Within spin-polarised G₀W₀@r2SCAN, La2MgMnO6 in No. 148 (start: r²SCAN) is found to have a G0W0 quasiparticle energy of the lowest unoccupied d level measured from E_C (r2SCAN start) of 0.00 eV.
Within spin-polarised G₀W₀@r2SCAN, α-VO(SO4) (start: r²SCAN) is found to have a G0W0 quasiparticle energy of the lowest unoccupied d level measured from E_C (r2SCAN start) of 0.00 eV.
Within spin-polarised G₀W₀@r2SCAN, ZnMnCr4S8 in No. 216 (start: r²SCAN) is found to have a G0W0 quasiparticle energy of the lowest unoccupied d level measured from E_C (r2SCAN start) of 0.00 eV.
inverse trirutile Cr2WO6 in No. 136 (start: r²SCAN) was studied in spin-polarised G₀W₀@r2SCAN, where its G0W0 quasiparticle energy of the lowest unoccupied d level measured from E_C (r2SCAN start) equals 0.00 eV.
BaSrFe4O8 in P-31m (start: r²SCAN) was studied in spin-polarised G₀W₀@r2SCAN, where its G0W0 quasiparticle energy of the lowest unoccupied d level measured from E_C (r2SCAN start) equals 0.00 eV.
Within spin-polarised G₀W₀@r2SCAN, Mn3Ga2O8 in No. 12 (start: r²SCAN) is found to have a G0W0 quasiparticle energy of the lowest unoccupied d level measured from E_C (r2SCAN start) of 0.00 eV.
Within spin-polarised G₀W₀@r2SCAN, V2Si2O7 in No. 2 (start: r²SCAN) is found to have a G0W0 quasiparticle energy of the lowest unoccupied d level measured from E_C (r2SCAN start) of 0.00 eV.
quadruple perovskite SrCu3Sn4O12 (start: r²SCAN) was studied in spin-polarised G₀W₀@r2SCAN, where its G0W0 quasiparticle energy of the lowest unoccupied d level measured from E_C (r2SCAN start) equals 0.76 eV.
Within spin-polarised G₀W₀@r2SCAN, SnVO4 in Cmmm (start: r²SCAN) is found to have a G0W0 quasiparticle energy of the lowest unoccupied d level measured from E_C (r2SCAN start) of 0.00 eV.
Within spin-polarised G₀W₀@r2SCAN, CuFeO3 in No. 148 (start: r²SCAN) is found to have a G0W0 quasiparticle energy of the lowest unoccupied d level measured from E_C (r2SCAN start) of 0.00 eV.
Within spin-polarised G₀W₀@r2SCAN, VO in No. 59 (start: r²SCAN) is found to have a G0W0 quasiparticle energy of the lowest unoccupied d level measured from E_C (r2SCAN start) of 0.12 eV.
monoclinic NaNiO2 (start: r²SCAN) was studied in spin-polarised G₀W₀@r2SCAN, where its G0W0 quasiparticle energy of the lowest unoccupied d level measured from E_C (r2SCAN start) equals 0.00 eV.